First-principles data

Mg-decorated Σ3(111)/[11̄0] coherent twin GB in fcc-Al, substitutional solute on the Al site, 1.21 atoms nm⁻² / r²SCAN (remark: the solute's site lies off the boundary plane) / shortest Mg-Al distance: 2.85 Å / expansion normal to the boundary, relative to the clean one: 0.04 Å